First-principles data

gaseous ReI3 by PBE0-D3(BJ) => energy of the broken-symmetry triplet relative to the quintet 56.8 kJ/mol, energy of the broken-symmetry singlet relative to the quintet 83.9 kJ/mol
gaseous VCl by ωB97M(2)//PBE0-D3(BJ) => energy of the broken-symmetry triplet relative to the quintet 56.6 kJ/mol